| Crystal | System | Theory | Remark | Result |
|---|---|---|---|---|
| amorphous Si3N4 with 4.3 F and 4.3 NH per nm² | reaction RuO4 → RuO4* (with its Ru=O added across a bond of the surface's Si, which opens), 1.16 nm² cell | r2SCAN+rVV10 | one patch of a glass that a learned potential made; the slab has a lower form | dTS(Ru–N) of the bond formed in the reaction 2.24 angstrom; dTS(O–Si) of the bond formed in the reaction 1.88 angstrom; dTS(N–Si) of the bond cleaved in the reaction 1.89 angstrom; lower bound on the imaginary frequency of the transition state 37 cm-1 |
| clean Ru(0001) | reaction Ru(EtCp)(NC4H4) → Ru(EtCp)* + NC4H4* (Ru(EtCp)(NC4H4) = (ethylcyclopentadienyl)(pyrrolyl)ruthenium), in-plane cell area 1.01 nm² | r2SCAN+rVV10 | crowded by its periodic images | dTS(Ru–N) of the bond cleaved in the reaction 2.68 angstrom; Ru-C interatomic distance at the TS geometry (min. of 4 bonds broken in the reaction) 3.70 angstrom; longest ruthenium–carbon distance in the transition state among the 4 such bonds broken in the reaction 4.96 angstrom; lower bound on the imaginary frequency of the transition state 68 cm-1 |